Calculations on La2MnAu3Ge4 (P-4m2) with HSE06 yield a calculated E_gap of 0.00 eV.
Calculations on full-Heusler Fe2CrSi with r2SCAN yield a calculated E_gap of 0.35 eV.
Calculations on KCuPuSe3 (Cmcm) with HSE06 yield a calculated E_gap of 0.98 eV.
With HSE06, we obtain for HoPaSe4 (C2/m) (remark: 4f levels left out) a calculated E_gap of 1.89 eV.
With r2SCAN+rVV10, we obtain for IrBrCl6 (C2/c) a calculated E_gap of 0.18 eV.
Calculations on Au2Te3Se (P-1) with r2SCAN+rVV10 yield a calculated E_gap of 0.00 eV.
With HSE06, we obtain for RbPbAsO4 (P21/m) a calculated E_gap of 4.64 eV.
Calculations on Nb3SeI3Cl4 (P3m1) with HSE06 yield a calculated E_gap of 1.60 eV.
Calculations on FeCo2Pt6 (Fmmm) with HSE06 yield a calculated E_gap of 0.00 eV.
Calculations on RuZn2Si (P6_3/mmc) with r2SCAN yield a calculated E_gap of 0.00 eV.
Calculations on LaBrCl2 (P2_1/m) with HSE06 yield a calculated E_gap of 5.15 eV.
Calculations on FrAlF4·2H2O (C2/c) with HSE06 yield a calculated E_gap of 8.26 eV.
With r2SCAN, we obtain for RaSrP6 (Cm) a calculated E_gap of 0.24 eV.
With r2SCAN, we obtain for Ca5Cu2Zn (I4/mcm) a calculated E_gap of 0.00 eV.
Calculations on C6H13NO2 (P1) with HSE06 yield a calculated E_gap of 6.82 eV.
Calculations on IrGeAs (P21/c) with r2SCAN yield a calculated E_gap of 0.00 eV.
Calculations on Rb2LiPuBr6 (P2_1/c) with HSE06 yield a calculated E_gap of 3.45 eV.
Calculations on LaZn12 (I4/mmm) with r2SCAN yield a calculated E_gap of 0.00 eV.
Calculations on InCrF6 (R-3) with GW (G0W0 from r2SCAN) yield a calculated E_gap of 6.04 eV.
Calculations on Sr2Ag2Zn3 (C2/m) with r2SCAN yield a calculated E_gap of 0.00 eV.
Calculations on LaRuF6 (Fm-3m) with HSE06 yield a calculated E_gap of 2.68 eV.
Calculations on Cs4LiNp3O12 (Immm) with HSE06 yield a calculated E_gap of 2.79 eV.
Calculations on ZrRhAu (I4mm) with r2SCAN yield a calculated E_gap of 0.00 eV.
Calculations on CrRh5 (Cmmm) with r2SCAN yield a calculated E_gap of 0.00 eV.